DFT results

| Formula | Symmetry | Case | Functional | Remark | Surface energy [J/m2] |
|---|---|---|---|---|---|
| La2Cu2O5 | Pbam | (100) surface, 10.8 Å film | vdW-DF3-opt1 | doubtful: it includes the strain energy of another functional's geometry | 1.73 |